Calculated properties

[DFT (LDA)] Ti4MoS5Se5 (P3m1): density of states within about 0.4 eV of the Fermi level = 0.407 states/eV per atom
[rSCAN] Ba2SrSi6 (R-3) (remark: doubtful: it includes the strain energy of another functional's geometry): energy of mixing from BaSi2 and SrSi2 in the P-3m1 structure = 5.638 meV/atom